orthorhombic GdBiF₆ (space group Amm2) / r2SCAN shifted to the HSE06 gap / real part of the refractive index for E ∥ a at 589 nm: 1.76 / refractive index at 589 nm for light polarized along b: 1.77 / refractive index at 589 nm for light polarized along c: 1.73
monoclinic LiIn₂S₃I (space group Cm) / r2SCAN+rVV10 shifted to the HSE06 gap / refractive index at 589 nm for light polarized along b: 2.35 / refractive index at 589 nm nearly normal to the bc plane: 2.37 / index of refraction at 589 nm for light polarized 4° from the c-axis: 2.40
RbNaCdTe2 (space group I-4m2) / r2SCAN+rVV10 shifted to the HSE06 gap / ordinary-ray index of refraction at a wavelength of 589 nm: 2.69 / refractive index at 589 nm for light polarized along c: 2.84
orthorhombic Rb₂TiVS₄ (space group Fddd) / r2SCAN+rVV10 shifted to the HSE06 gap / real part of the refractive index for E ∥ a at 589 nm: 2.82 / refractive index at 589 nm for light polarized along b: 1.99 / refractive index at 589 nm for light polarized along c: 2.02
monoclinic HgIn₄I₂Cl₂ (space group C2/m) / r2SCAN+rVV10 shifted to the HSE06 gap / refractive index at 589 nm normal to the ab plane: 2.82 / refractive index at 589 nm for light polarized along b: 3.93 / real part of the refractive index for E ∥ a at 589 nm: 3.46
trigonal BaMn(SO₄)₂ (space group P321) / r2SCAN+U shifted to the HSE06 gap / ordinary-ray index of refraction at a wavelength of 589 nm: 1.63 / refractive index at 589 nm for light polarized along c: 1.64
rhombohedral Cd₂Pt₃O₈ (space group R3̄m) / r2SCAN shifted to the HSE06 gap / ordinary-ray index of refraction at a wavelength of 589 nm: 2.50 / refractive index at 589 nm for light polarized along c: 2.32
SrPbSiS4 (space group P21/m) / r2SCAN+rVV10 shifted to the HSE06 gap / refractive index at 589 nm for light polarized at 5° to a: 2.52 / refractive index at 589 nm for light polarized along b: 2.61 / 589 nm index of refraction with vibration direction nearly normal to (001): 2.64
rhombohedral Na₂FeReO₆ (space group R3̄) / r2SCAN+U shifted to the HSE06 gap / ordinary-ray index of refraction at a wavelength of 589 nm: 2.71 / refractive index at 589 nm for light polarized along c: 2.75
orthorhombic C₇H₉FO₃ (space group P2₁2₁2₁) / r2SCAN+rVV10 shifted to the HSE06 gap / real part of the refractive index for E ∥ a at 589 nm: 1.54 / refractive index at 589 nm for light polarized along b: 1.58 / refractive index at 589 nm for light polarized along c: 1.81
rhombohedral Li₂BiPuO₆ (space group R3̄) / r2SCAN shifted to the HSE06 gap / ordinary-ray index of refraction at a wavelength of 589 nm: 3.14 / refractive index at 589 nm for light polarized along c: 3.77
HgGaCl3 (space group P21) / r2SCAN+rVV10 shifted to the HSE06 gap / index of refraction at 589 nm for light polarized 10° from the c-axis: 2.00 / refractive index at 589 nm for light polarized along b: 2.02 / refractive index at 589 nm nearly normal to the bc plane: 2.34
orthorhombic K₄BiH (space group Cmcm) / r2SCAN shifted to the HSE06 gap with spin–orbit coupling / real part of the refractive index for E ∥ a at 589 nm: 2.44 / refractive index at 589 nm for light polarized along b: 2.62 / refractive index at 589 nm for light polarized along c: 2.21
triclinic C₃₆H₃₈ (space group P1̄) / r2SCAN+rVV10 shifted to the HSE06 gap / real part of the refractive index at 589 nm with the electric field 42° off the b axis: 1.61 / refractive index at 589 nm for light polarized at 40° to a: 1.78 / index of refraction at 589 nm for light polarized 35° from the c-axis: 2.30
monoclinic Na₂ThSnTe₄ (space group P2/m) / r2SCAN+rVV10 shifted to the HSE06 gap / refractive index at 589 nm nearly normal to the bc plane: 3.13 / refractive index at 589 nm for light polarized along b: 3.94 / index of refraction at 589 nm for light polarized 4° from the c-axis: 4.28
monoclinic Cs₂CrH₄F₁₀ (space group P2₁/c) / r2SCAN+U shifted to the HSE06 gap / refractive index at 589 nm for light polarized along c: 1.43 / refractive index at 589 nm for light polarized along b: 1.48 / refractive index n at 589 nm for polarisation normal to (100): 1.51
monoclinic NaLiCeS₃ (space group P2₁/m) / r2SCAN shifted to the HSE06 gap / refractive index at 589 nm for light polarized at 35° to a: 2.57 / refractive index at 589 nm for light polarized along b: 2.90 / index of refraction at 589 nm for light polarized 37° from the c-axis: 2.94
orthorhombic BaSrCdAsP (space group Cmc2₁) / r2SCAN+rVV10 shifted to the HSE06 gap / real part of the refractive index for E ∥ a at 589 nm: 3.63 / refractive index at 589 nm for light polarized along b: 3.72 / refractive index at 589 nm for light polarized along c: 3.35
monoclinic K₂MoH₇ (space group C2/c) / r2SCAN shifted to the HSE06 gap / refractive index at 589 nm for light polarized along b: 1.96 / refractive index n at 589 nm for polarisation normal to (100): 1.96 / refractive index at 589 nm for light polarized along c: 2.28
monoclinic NaErSi₂O₆ (space group C2/c) / r2SCAN shifted to the HSE06 gap / index of refraction at 589 nm for light polarized 13° from the c-axis: 1.64 / refractive index at 589 nm for light polarized along b: 1.66 / refractive index at 589 nm for light polarized at 30° to a: 1.66
rhombohedral K₂Sm₂IrO₇ (space group R3̄c) / r2SCAN shifted to the HSE06 gap / ordinary-ray index of refraction at a wavelength of 589 nm: 3.05 / refractive index at 589 nm for light polarized along c: 2.99
monoclinic Al₄SnSe₇ (space group Pc) / r2SCAN+rVV10 shifted to the HSE06 gap / refractive index at 589 nm for light polarized along b: 2.55 / refractive index at 589 nm for light polarized at 3° to a: 2.57 / 589 nm index of refraction with vibration direction nearly normal to (001): 2.66
KNa2BiCl6 (space group R3) / r2SCAN shifted to the HSE06 gap with spin–orbit coupling / ordinary-ray index of refraction at a wavelength of 589 nm: 1.87 / refractive index at 589 nm for light polarized along c: 1.85
Rb2HgAcF8 (space group P-1) / r2SCAN shifted to the HSE06 gap / real part of the refractive index at 589 nm with the electric field 43° off the b axis: 1.51 / index of refraction at 589 nm for light polarized 29° from the c-axis: 1.75 / refractive index at 589 nm for light polarized at 42° to a: 1.78
rhombohedral La₃O₃Se (space group R3̄) / r2SCAN shifted to the HSE06 gap / ordinary-ray index of refraction at a wavelength of 589 nm: 1.98 / refractive index at 589 nm for light polarized along c: 1.81
KFeZrSe3 (space group P21/m) / r2SCAN+rVV10 shifted to the HSE06 gap / refractive index at 589 nm for light polarized at 32° to a: 2.52 / index of refraction at 589 nm for light polarized 54° from the c-axis: 3.23 / refractive index at 589 nm for light polarized along b: 3.39
monoclinic C₆H₁₄Cl₂Na₂O₉S₂ (space group C2/c) / r2SCAN+rVV10 shifted to the HSE06 gap / refractive index at 589 nm for light polarized at 14° to a: 1.55 / refractive index at 589 nm for light polarized along b: 1.56 / index of refraction at 589 nm for light polarized 27° from the c-axis: 1.62
orthorhombic Na₂DyMoO₄(PO₄) (space group Ibca) / r2SCAN shifted to the HSE06 gap / real part of the refractive index for E ∥ a at 589 nm: 1.74 / refractive index at 589 nm for light polarized along b: 1.79 / refractive index at 589 nm for light polarized along c: 1.76
monoclinic K₂Tl₃Cl₅ (space group C2/m) / r2SCAN+rVV10 shifted to the HSE06 gap / refractive index at 589 nm for light polarized along b: 1.92 / 589 nm index of refraction with vibration direction nearly normal to (001): 1.99 / refractive index at 589 nm for light polarized at 5° to a: 2.02
tetragonal Pb₂TiVO₆ (space group I4mm) / r2SCAN+U shifted to the HSE06 gap / ordinary-ray index of refraction at a wavelength of 589 nm: 2.30 / refractive index at 589 nm for light polarized along c: 2.38
K2Li14Pb3O14 (space group Immm) / r2SCAN shifted to the HSE06 gap / real part of the refractive index for E ∥ a at 589 nm: 1.91 / refractive index at 589 nm for light polarized along b: 1.87 / refractive index at 589 nm for light polarized along c: 1.87
tetragonal LiBaGaSb₂ (space group I4̄m2) / r2SCAN+rVV10 shifted to the HSE06 gap / ordinary-ray index of refraction at a wavelength of 589 nm: 3.82 / refractive index at 589 nm for light polarized along c: 4.27